* BiY₃S₄Se₂ (Pm, no. 6): HSE06+D3(BJ) bulk modulus 42 GPa
* Ru₂HfB₂ (I4/mmm, no. 139): r2SCAN E_f -0.48 eV atom⁻¹
* Mg3Y6Cu2Ni (Cmmm): optB88-vdW mean density of states in a window of roughly ±0.4 eV centred on EF 0.860 states/eV per atom
* CdSr₂O₃ (Imm2, no. 44), +1.6% biaxial strain parallel to (001): AM05 V/N 16.1 A^3/atom
* IrLaAs (I4₁md, no. 109): PBEsol V/N 21.5 A^3/atom
* ordered HgBr₁.₅I₀.₅ (Cm, no. 8), pressure: 0.5 GPa: DD-r²SCANH calculated lowest direct bandgap 3.745 eV
* AgCu₃Nb₆ (Amm2, no. 38), -0.75% biaxial strain parallel to (010): HSE06 calculated energy band gap 0.00 eV
* Ni₂YB₂C (I4/mmm, no. 139), +2.4% biaxial strain parallel to (100): LDA mean density of states in a window of roughly ±0.2 eV centred on EF 0.527 states/eV per atom
* C (R3̄m, no. 166), under uniaxial strain of +2.4% in the [0001] direction: r²SCAN+rVV10 a-axis lattice constant 2.456 Å, c-axis length 21.00 Å, mass per unit volume 2.183 g cm⁻³, avg. NN distance rNN 1.418 Å, shortest C–X distance (X in the first shell) 1.418 Å, longest C–neighbour distance in the first coordination sphere 1.418 Å [experiment: unstrained C (pyrolytic carbon): density = 2.2 g/cm³ (293 K)]
* PtRhIrTi (Pmmm, no. 47), under uniaxial strain of -3% in the [100] direction: PBEsol frequency of the lowest Γ-point optical mode (negative values denote imaginary frequencies) 122.2 cm^-1
* TaRbF₆ (Fm3̄m, no. 225), under uniaxial strain of +1% in the [001] direction: SG4 (remark: without LO-TO splitting) highest Γ-point phonon frequency 680 cm^-1
* Rh₂Pd (Immm, no. 71): WC mean density of states in a window of roughly ±0.2 eV centred on EF 1.785 states/eV per atom, mean magnitude of the group velocity on the Fermi surface 3.135 10⁵ m/s
* ordered Ta₀.₅Nb₀.₅Pt (C2/m, no. 12): PET-MAD-S 1.6 (machine-learned potential) V/N 16.2 A^3/atom
* Hf₃GeO₈ (Pmmm, no. 47): PET-OMAD-S (machine-learned potential) (remark: without LO-TO splitting) highest Γ-point phonon frequency 834 cm^-1
* ordered Mg₀.₄Zn₀.₆S₀.₂Te₀.₈ (R3m, no. 160), +1.5% (112̄0) biaxial strain, out-of-plane dimension fixed: r2SCAN calculated lowest direct bandgap 1.609 eV
* Ti₂W₂Ta (I4/mmm, no. 139): r2SCAN phonon-limited in-plane resistivity ρab at 300 K 43.69 μΩ·cm, ρc (phonon-limited, 300 K) 89.68 μΩ·cm, electron-phonon coupling parameter 1.507, electronic mean free path ℓ at 300 K 1.718 nm
* CoCu₈ (I4/mmm, no. 139): PBEsol transverse elastic wave velocity in the polycrystal 2.600 km s⁻¹, Debye temperature (elastic) 388.2 K
* La2YAlO6 (R-3): WC V/N 12.9 A^3/atom
* AgAuNi₂ (Fm3̄m, no. 225): PBEsol (remark: without LO-TO splitting) highest Γ-point phonon frequency 218 cm^-1
* AuCs₃C₄N₄ (R3c, no. 161): r2SCAN frequency of the lowest Γ-point optical mode (negative values denote imaginary frequencies) 14.82 cm^-1, direction-averaged optical dielectric constant 2.570, directionally averaged long-wavelength refractive index 1.603, optical birefringence (extraordinary minus ordinary) -0.002
* TaBiO₄ (C2/c, no. 15): r2SCAN mean interatomic distance between tantalum and its 4 nearest neighbouring atoms 1.931 Å
* Cu₃Mg₂Si (R3̄m, no. 166): PBEsol bulk modulus 111 GPa
* SnZr₂ (I4/mmm, no. 139): r²SCAN+rVV10 calculated energy band gap 0.00 eV
* NiRh₂LiC (P4/mmm, no. 123): PBEsol bulk modulus 202 GPa